Calculated properties

Within r2SCAN+rVV10, ordered Sn0.5Ge0.5Te (P21/m, No. 11) is found to have an elastic shear modulus of 16 GPa and an E-modulus of 39 GPa.

Within derived from AMSET without the carriers' screening of phonons (r2SCAN's bands fitted to HSE06's, with spin-orbit coupling), and from the phonons' Boltzmann equation (r2SCAN), Mg5ZnSb4 (P3m1) (temperature: 300) is found to have a peak dimensionless figure of merit for electron carriers at 300 K with the calculated phonon thermal conductivity κph of 0.38.

ZnAlSbTe (R3m) was studied in hybrid DFT (HSE06), where its calculated smallest direct band-gap energy Eg,dir equals 2.05 eV.

CoNiBe2 (Fm-3m) was studied in DFT (r2SCAN), where its E_form equals -0.4 eV/atom.

ordered In0.125Al0.875N (Cm, No. 8) was studied in r2SCANh, of the electrons alone, at long wavelengths, where its Δn equals 0.042 and its refr. index equals 2.085.

a LiCuIn2Te4(101) slab (I-4, No. 82) was studied in DFT (r2SCAN), where its specific surface energy equals 0.4 J m-2.

Within Boltzmann equation in r2SCAN, with Ga's mass set to 27, CuAu-ordered Ga0.5Al0.5N (P-4m2, No. 115) (temperature: 300, grain: 20, mass of: Ga, mass: 27.0) is found to have an orientation-averaged phonon thermal conductivity at 300 K from the Boltzmann transport equation using r²SCAN and a modified mass for one element of 236.63 W/(m K), a lattice thermal conductivity along the most conductive direction at 300 K (BTE, r2SCAN, atomic mass of one element changed) of 239.86 W/(m K), a smallest principal component of the lattice thermal conductivity tensor at 300 K from the Boltzmann transport equation with r²SCAN and a modified mass for one element of 230.19 W/(m K), a lattice thermal conductivity anisotropy κ_max/κ_min at 300 K with one element's mass changed (BTE, r2SCAN) of 1.04, an isotopically pure average lattice thermal conductivity at 300 K (r2SCAN, BTE, one element's mass changed) of 247.07 W/(m K) and a mean phonon Γ/ω at 300 K (r2SCAN BTE, atomic mass of one species altered) of 0.20 %.

Within hybrid DFT (HSE06), pyrochlore lanthanum dititanate (remark: without LO-TO splitting) is found to have a highest optical phonon frequency at Γ of 733 1/cm.

In2PbSn2 (Cmcm, No. 63) was studied in DFT (r2SCAN), where its calculated bandgap energy equals 0.0 eV.

Within DFT (r2SCAN), TaNbO3F3 (R3m) is found to have a net magnetic moment μ of 0.0 Bohr magnetons per atom.

Within r2SCAN+U, CaCrP2O7 (Cc, No. 9) is found to have an elastic shear modulus of 46 GPa and an E-modulus of 119 GPa.

Fe7TaO12 (P1, No. 1) was studied in DFT (r2SCAN), where its maximum local moment m_max equals 3.76 μ_B, its magnetization equals 0.28 T and its energy of the lowest non-ferromagnetic order relative to the ferromagnetic state equals -204 meV per magnetic atom.